At the r²SCAN level, Ga₃AuSc₂ (Pmm2, No. 25) shows a formation energy per atom of -0.70 eV atom⁻¹.